DFT results

* R8 germanium(10-10) surface, 6.4 Å film, hydrogen-capped: RPBE electron affinity 3.62 eV
* SnGeBi4Te8 in #12, 2D slab, 1 layer: HSE06@PBE electron affinity 4.08 eV